Crystal, Space group, System, Theory, Remark, Result
InScAl2O6, No. 14, -, PW91, doubtful: it includes the strain energy of another functional's geometry, enthalpy of formation -2.69 eV atom⁻¹
PdNiGeSi, P4mm, -, SevenNet-0 (machine-learned potential), -, polycrystalline shear modulus in the Voigt-Reuss-Hill approximation 18.73 GPa; polycrystalline Young's modulus (Hill) 53.93 GPa; c11 150.5 GPa; c12 144.9 GPa; c13 121.5 GPa; c33 312.1 GPa
ThCr2Si2-type BaNi2As2, -, -, SCAN, -, density of states within about 0.2 eV of the Fermi energy 0.694 states/eV per atom
HfPtSe2Te2, Pm, -1.5% biaxial strain in the (100) plane, PBE+D3(BJ), -, density of states within about 0.2 eV of the Fermi energy 0.271 states/eV per atom; E_strain 3.582 meV atom⁻¹; avg. in-plane stress (+ = tension) -1.503 GPa
PdCrO2, No. 12, -1.5% uniaxial deformation along [010], PBE, -, maximum first-shell bond length around chromium 1.983 Å; average lateral strain 0.361 %
YGa2Al3N6, No. 8, -, PET-OMat-S (machine-learned potential), without LO-TO splitting, maximum zone-center phonon frequency (no LO-TO splitting) 774 1/cm
K3ClI2, P-3m1, -, PBEsol, -, electron effective mass m* 0.36 mₑ
SnSi2Ge3, Cc, -, PBE, without LO-TO splitting, maximum zone-center phonon frequency (no LO-TO splitting) 384 1/cm
1T-VS2, -, keeping the VSe2 lattice, PBE+D3(BJ), -, ⟨dNN⟩ 2.376 Å; avg. NN distance at the S site (3 neighbors) 2.376 Å
TiSF2, P4/mmm, on the lattice of HfSF2, PBEsol, -, c33 158.0 GPa; c44 33.22 GPa; VRH Poisson's ratio 0.144; polycrystalline longitudinal elastic wave velocity vl 6.334 km/s; vt (polycrystal) 4.085 km/s; elastic Debye temperature θD 487.6 K
In2Al2AsSb3, No. 25, -, SevenNet-l3i5 (machine-learned potential), -, polycrystalline shear modulus in the Voigt-Reuss-Hill approximation 17.25 GPa; polycrystalline Young's modulus (Hill) 45.86 GPa; VRH Poisson's ratio 0.329; empirical Vickers hardness estimate 2.605 GPa; polycrystalline longitudinal elastic wave velocity vl 3.760 km/s; vt (polycrystal) 1.898 km/s
ZnSiN2, No. 156, -, revPBE+D3(BJ), -, polycrystalline shear modulus in the Voigt-Reuss-Hill approximation 86.74 GPa; polycrystalline Young's modulus (Hill) 223.9 GPa; c11 308.8 GPa; c12 120.5 GPa; c13 85.81 GPa